Simulation summary

[r2SCAN] melt-quenched amorphous P14Si12Zr74 (remark: a learned potential made the glass): mass density (ρ) = 6.095 g cm⁻³, mean coordination number = 11.7, bond length averaged over all bonds = 3.082 angstrom, ΔE_f = -0.594 eV atom⁻¹
[r²SCAN+rVV10] amorphous Ge53Si47 oxide (remark: a learned potential made the glass): mass density (ρ) = 3.078 g cm⁻³, modulus of elasticity in tension = 55.7 GPa, average cation coordination = 4.02, bond length averaged over all bonds = 1.690 angstrom, ΔE_f = -2.30 eV atom⁻¹
[r²SCAN+rVV10] amorphous Si55La40B5 oxide (remark: a learned potential made the glass): mass density (ρ) = 4.232 g cm⁻³, modulus of elasticity in tension = 71.9 GPa, average cation coordination = 5.28, bond length averaged over all bonds = 2.113 angstrom, ΔE_f = -3.31 eV atom⁻¹
[r²SCAN+rVV10] glassy SnO2-ZnO-HfO2-Ga2O3 (25 mol% ZnO, 11.5 mol% HfO2 and 4.2 mol% Ga2O3, balance SnO2) (remark: a learned potential made the glass): mass density (ρ) = 6.639 g cm⁻³, modulus of elasticity in tension = 123 GPa, average cation coordination = 5.45, bond length averaged over all bonds = 2.045 angstrom, ΔE_f = -1.97 eV atom⁻¹
[r2SCAN] melt-quenched amorphous B8Co72Fe15Ta5 (remark: a learned potential made the glass): mass density (ρ) = 9.190 g cm⁻³, mean coordination number = 12.5, bond length averaged over all bonds = 2.504 angstrom, ΔE_f = 0.0569 eV atom⁻¹
[r²SCAN+rVV10] glassy SnO2-In2O3-GeO2 (26.1 mol% GeO2 and 13.6 mol% In2O3, balance SnO2) (remark: a learned potential made the glass): mass density (ρ) = 6.243 g cm⁻³, modulus of elasticity in tension = 107 GPa, average cation coordination = 5.52, bond length averaged over all bonds = 2.036 angstrom, ΔE_f = -1.74 eV atom⁻¹
[r²SCAN+rVV10] glassy Si0.68Ca0.32OxNy (N/(N+O) = 0.6) (remark: a learned potential made the glass): mass density (ρ) = 2.939 g cm⁻³, modulus of elasticity in tension = 134 GPa, average cation coordination = 4.69, bond length averaged over all bonds = 2.028 angstrom, ΔE_f = -1.98 eV atom⁻¹
[r2SCAN] melt-quenched amorphous B19Co55P18Zr8 (remark: a learned potential made the glass): mass density (ρ) = 7.334 g cm⁻³, mean coordination number = 11.1, bond length averaged over all bonds = 2.431 angstrom, ΔE_f = -0.291 eV atom⁻¹
[r²SCAN+rVV10] glassy Al0.8Mg0.2OxNy (N/(N+O) = 0.09) (remark: a learned potential made the glass): mass density (ρ) = 3.024 g cm⁻³, modulus of elasticity in tension = 150 GPa, average cation coordination = 4.38, bond length averaged over all bonds = 1.848 angstrom, ΔE_f = -2.98 eV atom⁻¹
[a learned potential] glassy Ga14Ge21.5S52.2Se12.3: mass density (ρ) = 3.202 g cm⁻³, number density = 37.22 atoms/nm³, mean coordination number = 2.80
[r²SCAN+rVV10] amorphous Hf42La30Ti19Y9 oxide (remark: a learned potential made the glass): mass density (ρ) = 7.016 g cm⁻³, modulus of elasticity in tension = 114 GPa, average cation coordination = 6.42, bond length averaged over all bonds = 2.232 angstrom, ΔE_f = -3.70 eV atom⁻¹
[r²SCAN+rVV10] amorphous Zn67Ga33 oxide (remark: a learned potential made the glass): mass density (ρ) = 5.417 g cm⁻³, modulus of elasticity in tension = 99.6 GPa, average cation coordination = 4.24, bond length averaged over all bonds = 1.947 angstrom, ΔE_f = -1.72 eV atom⁻¹
[r²SCAN+rVV10] amorphous Hf62Sr38 oxynitride with 20% N (remark: a learned potential made the glass): mass density (ρ) = 7.477 g cm⁻³, modulus of elasticity in tension = 102 GPa, average cation coordination = 5.89, bond length averaged over all bonds = 2.293 angstrom, ΔE_f = -3.14 eV atom⁻¹
[r²SCAN+rVV10] glassy Ge32S21Se47 (remark: a learned potential made the glass): mass density (ρ) = 3.687 g cm⁻³, modulus of elasticity in tension = 15.2 GPa, mean coordination number = 2.64, bond length averaged over all bonds = 2.332 angstrom, ΔE_f = -0.221 eV atom⁻¹
[r²SCAN+rVV10] glassy Al2O3/B2O3-doped SiO2 (11 mol% Al2O3 and 4.6 mol% B2O3) (remark: a learned potential made the glass): mass density (ρ) = 2.247 g cm⁻³, modulus of elasticity in tension = 63.4 GPa, average cation coordination = 3.95, bond length averaged over all bonds = 1.628 angstrom, ΔE_f = -2.95 eV atom⁻¹
[r²SCAN+rVV10] glassy HfO2-Al2O3-ZrO2-La2O3 (15.3 mol% ZrO2, 13.5 mol% Al2O3 and 4.1 mol% La2O3, balance HfO2) (remark: a learned potential made the glass): mass density (ρ) = 7.530 g cm⁻³, modulus of elasticity in tension = 138 GPa, average cation coordination = 6.04, bond length averaged over all bonds = 2.091 angstrom, ΔE_f = -3.62 eV atom⁻¹
[r²SCAN+rVV10] amorphous Sb25Se40Te35 (remark: a learned potential made the glass): mass density (ρ) = 5.424 g cm⁻³, modulus of elasticity in tension = 18.4 GPa, bond length averaged over all bonds = 2.719 angstrom, ΔE_f = -0.0584 eV atom⁻¹
[r²SCAN+rVV10] glassy ZnO-MgO-SnO2 (24 mol% MgO and 24 mol% SnO2, balance ZnO) (remark: a learned potential made the glass): mass density (ρ) = 5.550 g cm⁻³, modulus of elasticity in tension = 122 GPa, average cation coordination = 4.88, bond length averaged over all bonds = 2.026 angstrom, ΔE_f = -1.93 eV atom⁻¹
[r²SCAN+rVV10] glassy Ge43In12Se23Te22 (remark: a learned potential made the glass): mass density (ρ) = 5.316 g cm⁻³, modulus of elasticity in tension = 34.0 GPa, mean coordination number = 3.24, bond length averaged over all bonds = 2.622 angstrom, ΔE_f = -0.101 eV atom⁻¹
[r²SCAN+rVV10] glassy Ta2O5-HfO2-La2O3 (43.8 mol% HfO2 and 4.7 mol% La2O3, balance Ta2O5) (remark: a learned potential made the glass): mass density (ρ) = 8.091 g cm⁻³, modulus of elasticity in tension = 107 GPa, average cation coordination = 6.06, bond length averaged over all bonds = 2.051 angstrom, ΔE_f = -3.25 eV atom⁻¹
[r²SCAN+rVV10] amorphous Si62Ca29Zr9 oxide (remark: a learned potential made the glass): mass density (ρ) = 2.792 g cm⁻³, modulus of elasticity in tension = 68.7 GPa, average cation coordination = 4.72, bond length averaged over all bonds = 1.957 angstrom, ΔE_f = -3.15 eV atom⁻¹
[r²SCAN+rVV10] glassy SiO2-P2O5-TiO2-B2O3 (18.2 mol% TiO2, 17 mol% P2O5 and 4.2 mol% B2O3, balance SiO2) (remark: a learned potential made the glass): mass density (ρ) = 2.487 g cm⁻³, modulus of elasticity in tension = 62.8 GPa, average cation coordination = 4.10, bond length averaged over all bonds = 1.634 angstrom, ΔE_f = -2.77 eV atom⁻¹
[r²SCAN+rVV10] glassy As17Te83 (remark: a learned potential made the glass): mass density (ρ) = 5.570 g cm⁻³, modulus of elasticity in tension = 18.5 GPa, mean coordination number = 2.38, bond length averaged over all bonds = 2.767 angstrom, ΔE_f = 0.124 eV atom⁻¹
[r²SCAN+rVV10] glassy Ge15Te85 (remark: a learned potential made the glass): mass density (ρ) = 5.548 g cm⁻³, modulus of elasticity in tension = 19.2 GPa, mean coordination number = 2.44, bond length averaged over all bonds = 2.746 angstrom, ΔE_f = 0.0931 eV atom⁻¹